DFT results

melt-quenched amorphous Si47Te53 (at.%) by r²SCAN+rVV10 (remark: a learned potential made the glass; this method failed its lab check; its conductivities tend to be low) → thermal conductivity (Allen-Feldman, 600 K) 0.148 W/m·K
melt-quenched amorphous SiO2–MgO–SrO (53 mol% SiO2, 31 mol% MgO, 16 mol% SrO) by r²SCAN+rVV10 (remark: a learned potential made the glass; this method failed its lab check; its conductivities tend to be low) → thermal conductivity (Allen-Feldman, 600 K) 0.980 W/m·K
melt-quenched amorphous B47C7H5N41 (2.951 g/cc) by r²SCAN+rVV10 (remark: a learned potential made the glass; this method failed its lab check; its conductivities tend to be low) → thermal conductivity (Allen-Feldman, 100 K) 0.453 W/m·K, thermal conductivity (Allen-Feldman, 150 K) 0.875 W/m·K, thermal conductivity (Allen-Feldman, 200 K) 1.31 W/m·K, thermal conductivity (Allen-Feldman, 250 K) 1.72 W/m·K, thermal conductivity (Allen-Feldman, 400 K) 2.58 W/m·K, thermal conductivity (Allen-Feldman, 500 K) 2.93 W/m·K
amorphous Hf51Al49 oxynitride with 14% N by r²SCAN+rVV10 (remark: a learned potential made the glass; this method failed its lab check; its conductivities tend to be low) → thermal conductivity (Allen-Feldman, 100 K) 0.368 W/m·K, thermal conductivity (Allen-Feldman, 150 K) 0.547 W/m·K, thermal conductivity (Allen-Feldman, 200 K) 0.694 W/m·K, thermal conductivity (Allen-Feldman, 250 K) 0.806 W/m·K, thermal conductivity (Allen-Feldman, 400 K) 0.998 W/m·K, thermal conductivity (Allen-Feldman, 500 K) 1.06 W/m·K